OH/H-terminated Ge(100)-(2×1), one OH and one H per dimer with the OH all on one side of the row, with 1.6 OH per nm² replaced by F, 1.28 nm² cell; RPBE//r2SCAN+rVV10 (remark: r2SCAN+rVV10 missed its lab check on level shifts); surface-modification-induced change in vacuum level relative to the electrostatic potential at the slab center: 0.51 eV